Computed values

optB86b-vdW gives Ti2Pd2GaBi [I-42d] (remark: doubtful: it includes the strain energy of another functional's geometry) a formation energy of -0.4 eV atom⁻¹. r²SCAN-L predicts that a sheet of TiSbSe4 [C2/m] (1 layer) (remark: doubtful: it includes the strain energy of another functional's geometry) has a formation energy of -0.7 eV atom⁻¹. SOGGA11 predicts that BaZn2Al2Ga3 [Cm] (remark: doubtful: it includes the strain energy of another functional's geometry) has a formation energy of -0.2 eV atom⁻¹. LDA predicts that HfTa2SnSe8 [P2/m] (remark: doubtful: it includes the strain energy of another functional's geometry) has a formation energy of -0.8 eV atom⁻¹.